We ran r2SCAN+D3(BJ)+SOC on neutral Au on the Ir site (Au_{Ir}) in In4AuIrSr2 [Amm2, #38] (32-atom cell, from the pure elements) (remark: doubtful: it includes the strain energy of another functional's geometry) and found that its ΔEf is -0.60 eV.